DFT results

Task: estimate the r²SCAN result for TiTa2GeC2 [P63mc].
Answer: magnetic moment per atom 0.00 Bohr magnetons per atom

Task: estimate the r2SCAN+rVV10 with HSE06 band edges result for R-3m CaCN2(01-12) on Pnma Sb2S3(100).
Answer: valence band step from the substrate to the film -0.277 eV and conduction band step from the substrate to the film 2.79 eV

Q: What does r2SCAN+rVV10 give for monolayer Sb2Te3 on Cd(0001)?
A: The unrelaxed separation energy per unit area is 0.489 J m-2, the out-of-plane spacing between the 2D layer and the electrode is 3.19 angstrom, the contact work function is 3.89 eV and the E_vac(with sheet) − E_vac(without sheet) is 0.270 eV.

Q: What does r2SCAN+rVV10 give for Fm-3m Pt(100) on P63/mmc Ti3Al(10-10), fit 4?
A: The work of separation per unit area is 6.33 J m-2, the smallest cross-interface atomic separation is 2.46 angstrom and the junction contact potential is 2.28 eV.

Task: estimate the r2SCAN+rVV10 result for the NdMg2 (100)/AlSb (100) interface, fit 2 (remark: this method failed a lab check: work of separation).
Answer: work of separation per unit area 2.25 J m-2

Task: estimate the r2SCAN+rVV10 result for the BeO (11-20)/CaZnF4 (101) interface.
Answer: work of separation per unit area 1.06 J m-2, smallest cross-interface atomic separation 1.63 angstrom and interface dipole 0.880 eV

Q: What does r2SCAN+rVV10 give for the MoSi2 (101)/B6O (10-11) interface (remark: this method failed a lab check: work of separation)?
A: The work of separation per unit area is 3.22 J m-2.

Task: estimate the r2SCAN+rVV10 result for the Al (100)/K2PdCl4 (111) interface.
Answer: smallest cross-interface atomic separation 2.18 angstrom and interface dipole -0.447 eV

Task: estimate the r2SCAN+rVV10 result for the Xe (100)/Mg3Sb2 (10-11) interface.
Answer: work of separation per unit area 0.155 J m-2, smallest cross-interface atomic separation 3.33 angstrom and interface dipole -0.500 eV

Q: What does r2SCAN+rVV10 with HSE06 band edges give for a film of Co (0001) on Ti-terminated PbTiO3 (100) (tetragonal perovskite structure)?
A: The Ec − EF at the interface is 0.910 eV.

Q: What does HSE06 + SOC give for the InxGa1−xAs (x = 0.625)–InP heterointerface on In0.5Ga0.5As(001)?
A: The conduction band step from the first layer to the second layer is 0.375 eV, the valence band step from the second layer to the first layer is 0.476 eV, the computed band gap Eg of the first layer is 0.542 eV and the computed band gap Eg of the second layer is 1.39 eV.

Task: estimate the r2SCAN+rVV10 result for the GaSb (110)/ZnSnSb2 (110) interface.
Answer: work of separation per unit area 1.31 J m-2, smallest cross-interface atomic separation 2.62 angstrom and interface dipole -0.0108 eV